Cd5Se2Te3 in I-4m2, +2.4% shear strain between [110] and [001] by HSE06 → theoretical lowest direct band-gap energy E$_{dir}$ 1.392 eV